Simulation summary

crystal, space group, case, theory, result
triclinic C6H14N2Te10, P-1, -, HSE06+D3(BJ), calculated bandgap energy 1.5 eV
tetragonal RhTa4, I4/m, "+3% biaxial strain parallel to (001), zero out-of-plane strain", BEEF-vdW, density of electronic states g(E) within roughly 0.2 eV on either side of the Fermi level 0.838 states/eV per atom